CaEu<sub>2</sub>H<sub>6</sub> (space group P-6) was studied in r2SCAN+U, with Eu²⁺ and U = 5 eV, where its E<sub>g</sub> (r2SCAN+U, 4f electrons included) equals 1.96 eV.